First-principles data

Crystal  Space group  System  Theory  Remark  Result
fcc copper (111) junction containing 12 silicon atoms per square nanometre at the interface  -  bottom to top, close-packed rows parallel, leads twinned  r²SCAN  this method missed its lab check; an idealized interface; the parted faces rebuild; a lower structure may exist  work of separation W_sep at the weakest plane 2.28 J m⁻²
Br in place of one Nb atom 2.2 Å below the Nb(110) surface  -  -  rev-vdW-DF2  -  vertical offset of Br above the highest atoms of the clean substrate -2.60 Å; off-site relaxation distance of bromine 0.36 Å; nearest Br–Nb separation 2.64 Å; net charge on bromine (Bader partitioning) -0.80 e; maximum atomic displacement d_max in the host 0.18 Å
gaseous Rh(OMe)3⁺  -  doublet, cation of: trimethoxorhodium  ωB97X-D3(BJ)  -  vibrational zero-point energy 3.430 eV
RuSi  #221  boron trapped by the ruthenium vacancy, B next to 2 Si and 4 Ru, host Si displaced off the lattice sites, including the vacancy's formation, B taken from α-rhombohedral B, removed Ru referred to the pure element  r2SCAN+rVV10 on rescaled r2SCAN geometries  not checked against measurements  heat of solution without zero-point correction 4.17 eV
fluorite-type CoSi2  -  interstitial He (He(i)) diffusion, path: the lowest for long-range travel  RPBE  not checked against measurements  barrier height for migration 3.00 eV; volume of migration, defined as +∂E_m/∂p 8.4 Å3; biaxial strain sensitivity of the activation energy for migration, (001) plane, tension positive, signed minimum over orientations -95 meV/%; maximum ∂E_m/∂ε_biax over orientations, (001) plane, tensile strain positive -53 meV/%; lowest (signed) strain coefficient of the migration energy among orientations, under uniaxial tension along [100] -29 meV/%; (∂E_m/∂ε)_max over orientations, uniaxial stress along [100], tension positive -4 meV/%
single Mo adatom on S-covered Ru(0001) (θ_S = 0.25 ML)  -  -  r2SCAN+rVV10  the added element's arrangement is assumed  distance to the closest Ru atom at the transition state for the easiest surface hop 2.21 Å; vertical distance above the clean surface's outermost atom at the saddle of the minimum-barrier hop 0.16 Å; q_Bader(TS), lowest-barrier hop 0.70 e; abs(μ_spin) on the adatom (Hirshfeld, easiest-hop saddle) 0.00 μ_B
grain-boundary F in bcc W, S3 (111)[1-10] symmetric tilt boundary  -  interstitial site of lowest energy, 1 impurity atom per 0.70 nm²  r²SCAN  this method missed its lab check  E_seg relative to a substitutional site in bulk W (negative if bound) -3.06 eV
gaseous RhO(OH)2  -  name: dihydroxooxorhodium  B2GP-PLYP-D3(BJ)//ωB97X-D3(BJ)  not checked against measurements; a ground state's spin is unsure  adiabatic IE 10.36 eV; EA_adiab 2.10 eV; vertical detachment energy of the anion 2.47 eV
Pt at the bcc Mo Σ9 (114)[1-10] symmetric tilt GB  -  Mo substitutional site, 1.9 Å off the boundary plane, 1 solute/0.84 nm²  r²SCAN  this method missed its lab check  E_seg relative to a substitutional site in bulk Mo (negative if bound) -0.81 eV
free pair of neutral iron and gallium atoms  -  lowest-lying state found, rV(r)/(Z_1Z_2) in atomic units  scalar-relativistic r2SCAN  not checked against measurements  screening function φ(0.6 Å) 0.0350; screening function φ(0.7 Å) 0.0241; screening function φ(0.8 Å) 0.0169; screening function φ(0.9 Å) 0.0116; screening function φ(1 Å) 0.00795; screening function φ(1.1 Å) 0.00545
Co(0001) (clean surface)  -  reaction HfI4 → HfI3* + I*, 0.84 nm² supercell  RPBE//r2SCAN+rVV10  not checked against measurements  reaction energy from the separated reactants to the adsorbed products, with the surface annealed -1.39 eV
lone rhodium (Rh) atom on free-standing monolayer hexagonal BN with a single B vacancy whose 3 surrounding atoms are O-substituted  -  -  RPBE on r2SCAN+rVV10 geometries  not checked against measurements; a trap on the path costs more to leave  penetration barrier through the sheet from the landing site 1.04 eV
Pb2ZrTiO6  #160  Mo substituting for Ti (MoTi)  r2SCAN with HSE06 band edges  -  no-phonon line energy for hole trapping by the defect in charge state +1 2.36 eV; relaxation energy E_rel (hole capture, initial charge +1) 0.90 eV; average vibrational quantum for hole capture by a center of charge +1 77 meV; classical activation barrier to radiationless hole capture at a centre of charge +1 0.59 eV; emission FWHM at 300 K for hole capture in charge state +1 0.65 eV
Al3Sc  #221  unsupported 0.71-nm-thick nanosheet with (111) faces, made, 3 atomic layers thick, top surface covered by an ordered chlorine overlayer at 3.5 atoms nm⁻², T = 300 K, current ∥ [10-1]  r²SCAN  not checked against measurements; for the clean film: very sensitive to the Fermi level  ballistic conductance ratio G/G_clean (same crystallographic direction) 0.910
the product complex of the gas-phase protolysis IrCp(CO)2 + N2H4 → Ir(NH2NH)(CO)2 + CpH  -  singlet  ωB97X-D3(BJ)  -  distance between the H and C atoms that become bonded in the reaction 1.10 Å; Mayer bond order (MBO) of the H–C bond created during the reaction 0.92
the reaction Si3H8* + Cl* → SiH3SiH2SiH2* + HCl* on Si-terminated IrSi(011) (axes b < a < c)  -  -  harmonic transition-state theory on rev-vdW-DF2  this method missed its lab check on barriers; an adsorbate has partly split; only an estimate, as no saddle converged; further bonds break past the saddle  log10 of the reverse rate coefficient in s⁻¹ per surface site at 300 °C, for unit coverages of the reacting species 4.1
α-Al2O3  R-3c  C on Al's site next to Ge on Al's site, charge +2, C3 symmetry  r²SCAN  -  average distance between the defect C atom and 3 neighboring O atoms 1.299 Å; total spin magnetic moment 0 μ_B
initially clean TiN(100) with 1.4 nm⁻² N exchanged for O  -  0.71 nm² surface cell  r2SCAN+rVV10  from a provisional projection  mean ICOHP per O-Ti bond, added O with 5 Ti neighbors -2.35 eV; mean O-Ti bond order (ICOBI) for added O bonded to 5 Ti 0.31
the aqueous cleavage of the Ga-O bond of Ga(OH)2(H2O)-OSn(OH)3 (a cluster model of an oxide of In, Ga, Zn or Sn, such as IGZO or ITO) by OH⁻  -  3 further explicit waters, etchant at 1 mol/L, hydrolysis  ωB97M-V/SMD//B3LYP-D4  this method missed its lab check; includes the metal's uptake of water; the metal may hold too few waters; forms with a further bridge, which can be much lower, were left out  reactant complex (RC) electronic energy relative to infinitely separated reactants -203.7 kJ/mol; ΔE‡ for Ga–O cleavage relative to separated reactants -179.9 kJ/mol; electronic energy of the product complex relative to the isolated reactants -180.4 kJ/mol
4H-SiC  -  Nb substituting for C (NbC), 4H phase, Nb displaced from the quasi-cubic C site on relaxation, +2 charge state with 1 unpaired spin  HSE  from a small supercell, whose images affect the defect strongly  interatomic distance between Nb and the 4th nearest of the silicon atoms neighboring it or its starting position 2.66 Å; radial force constant for the 4th shortest Nb–Si contact (counting Si atoms neighbouring Nb or its unrelaxed site) 5.2 eV/Å²
interstitial C at the Σ3 (111)[1-10] symmetric tilt grain boundary in fluorite NiSi2  -  interstitial site of lowest energy, 1 impurity atom per 0.88 nm²  r²SCAN  not checked against measurements  ΔE_seg (bulk interstitial reference in NiSi2, negative = segregation favored) -1.12 eV
atomic Cl adsorbed on Si-terminated C54-TiSi2(111)  -  -  detailed balance with unit sticking on RPBE//rev-vdW-DF2  the same calculation in rev-vdW-DF2 missed its lab check on binding energies  log10(k_des/s⁻¹) at 200 °C -16.0; log10(k_des/s⁻¹) at 300 °C -10.8; log10(k_des/s⁻¹) at 400 °C -7.1
aqueous SiH(GeH3)F-GeH3 + HF reaction (Si–Ge cleavage, SiGe cluster model)  -  3 additional explicit water molecules, 1 M etchant, associative mechanism  ωB97M-V/C-PCM//B3LYP-D4  this method missed its lab check  Gibbs free energy of the product complex relative to the separated reactants at 25 °C -65.3 kJ/mol
the gas-phase dissociative electron attachment e⁻ + Ga(NCO)3 → Ga(NCO)2⁻ + NCO  -  -  ωB97M-V//ωB97X-D3(BJ)  not checked against measurements  0 K thermochemical limit for the reaction 0.96 eV